Computed values

orthorhombic Cd$_{3}$Hg$_{2}$S$_{4}$Te [Imm2], at 2 GPa; hybrid DFT (HSE06); calculated bandgap 0.79 eV
RuAuZn2 [Fm-3m]; PBEsol+DMFT; largest lasting magnetic moment of any d shell in the paramagnetic regime 0.129 μB; instantaneous d-shell moment (maximum over sites) 1.342 μB; QP mass enhancement 1.225